Compound; Space group; Method; Result
KAg2PSeS3; #8; r²SCAN; "electron effective mass at 16° from the normal to the ab plane 0.22 mₑ; electron effective mass along the b axis 0.23 mₑ; conduction-band effective mass at 16° from the a axis 0.32 mₑ"
SrGeO3; P21/c; r²SCAN; "electron effective mass along an axis tilted 9 degrees from [10−1] 0.41 mₑ; electron effective mass along an axis tilted 16 degrees from [101] 0.44 mₑ; electron effective mass along the b axis 0.45 mₑ"
RbCu3S2; C2/m; r²SCAN; "out-of-plane (⊥ ab) electron effective mass m* 0.28 mₑ; electron effective mass along the b axis 0.32 mₑ; effective mass of electrons along the crystallographic a axis 0.33 mₑ"
Gd2Pd2O5; #84; r²SCAN; "electron effective mass in the ab plane 2.0 mₑ; electron effective mass along the c axis 1.2 mₑ"
LiAcOS; #129; r²SCAN; "electron effective mass in the ab plane 0.45 mₑ; electron effective mass along the c axis 0.98 mₑ"
HfGeS4; #36; r2SCAN+rVV10; "effective mass of electrons along the crystallographic a axis 0.31 mₑ; electron effective mass along the c axis 1.6 mₑ; electron effective mass along the b axis 1.7 mₑ"
YO(NO3); #54; r2SCAN+rVV10; "electron effective mass along the c axis 8.8 mₑ; effective mass of electrons along the crystallographic a axis 9.8 mₑ"
Na3Ba2B6O12F; P63/m; r²SCAN; "electron effective mass in the ab plane 0.67 mₑ; electron effective mass along the c axis 0.39 mₑ"